First-principles data

Compound	Space group	Case	Functional	Result
BiLa4Se3	R-3m	-	r²SCAN	G 34 GPa; Young's modulus E 87 GPa
WLuN2	Pnma	(010) facet	r2SCAN+rVV10	surface energy γ 2.8 J/m^2
ZrSeS	P3m1	-	a photodiode's simulation (drift-diffusion, with HSE06's gap and AMSET on r2SCAN's bands)	bandwidth × quantum efficiency 0.00 GHz; quantum efficiency at a wavelength of 780 nm 0.00 %
Zn12Sc	I4/mmm	(111) facet	r²SCAN	surface energy γ 1.1 J/m^2